Compound	Space group	System	Functional	Remark	Result
a-GeSe2	-	reaction Se-Se + HCl → Se-Cl + H-Se of one molecule with one Se-Se bond, at one 2.35 Å bond picked as typical, with the attacked Se bonded to 1 Se and 1 Ge, and the leaving Se to 1 Se and 1 Ge at an angle of 99° to the bond	r2SCAN+rVV10	barely checked against measurements; a learned potential made the glass; other bonds change too; probably about 0.2 eV too low, to judge by coupled cluster on molecules	saddle-point energy (isolated molecule + pristine glass taken as zero) 1.23 eV; E_act with respect to the molecule's most favorable state next to the bond 1.68 eV
Pca2₁ HfO2 with Mg on 3.12% and W on 3.12% of the cation sites	-	stress-free, one quasi-random Hf30MgWO64 cell	DFT (LDA)	not checked against measurements	computed band gap (counting any defect levels) 2.37 eV
8-formula-unit perovskite SrZrO3 cell containing 1 La and 1 Li in place of Sr atoms	-	lowest arrangement found, stress-free, space group Pm, pseudocubic axes a ≤ b ≤ c	DFT (LDA)	not checked against measurements; includes local shifts around the defects	average polar displacement of Zr along a 0.028 angstrom; mean Zr polar displacement ⟨u_b⟩ 0.000 angstrom; average Zr polar off-centering along c 0.055 angstrom
bare rutile TiO2(110)	-	reaction Ti* + 2 B(CH3)3(g) → [2 B in Ti's place, with 2 CH3 adsorbed]* + Ti(CH3)4(g) at a top Ti atom (originally bonded to 5 O), 1.15 nm² cell	ωB97M-V//r2SCAN+rVV10	not checked against measurements; a state may be metastable; sensitive to the slab's thickness	reaction energy for the conversion step 2.43 eV
cubic tungsten	#229	randomly placed Ni atoms on W sites, 12.0 per 100 lattice sites, atoms at rest, averaged over directions	LDA + Kubo-Greenwood on PBEsol geometries	-	residual electrical resistivity 61.3 uOhm cm; concentration-normalised residual resistivity of the defects 5.1 μΩ cm per % of sites
cubic molybdenum	#229	cleavage through a sheet of Ge on Mo sites in the (100) plane, 2.52 Ge per nm² or 1 per 4 primitive cells of the plane, neutral cell, cut between atomic planes 1.58 Å apart	RPBE on rescaled r2SCAN geometries	the same calculation in r2SCAN missed its lab check; may be of another magnetic state	change in relaxed cleavage energy per germanium atom (energy of segregation from the crystal to the cleaved surface, negative means embrittlement) -1.92 eV; change in relaxed work of separation ΔW_sep/W_sep,0 relative to the pure crystal -12.8 %
ferroelectric orthorhombic hafnium oxide	-	titanium substituting for hafnium adjacent to an interstitial hydrogen atom, in its lowest form at each charge	DFT-HSE06	the supercell may bias an open shell's anisotropy; not checked against measurements	defect level E(+1/0) − E_v, hydrostatic strain with ΔV/V₀ = -1.5% 3.438 eV; defect level E(+1/0) − E_v, hydrostatic strain with ΔV/V₀ = +1.5% 3.320 eV; CTL (+1/0) referenced to the valence band edge, -2% in-plane biaxial strain on (001) 3.484 eV; CTL (+1/0) referenced to the valence band edge, +2% in-plane biaxial strain on (001) 3.289 eV; (+1/0) charge transition level above the VBM at -1% strain under uniaxial stress along [100] 3.366 eV; (+1/0) charge transition level above the VBM at +1% strain under uniaxial stress along [100] 3.385 eV
gaseous Si(iBu)Cl3	-	name: trichloro(isobutyl)silane	CCSD(T)//ωB97X-D3(BJ)	not checked against measurements	first vertical ionization energy 10.97 eV; adiabatic IE 10.06 eV; vertical photodetachment energy of the anion 2.46 eV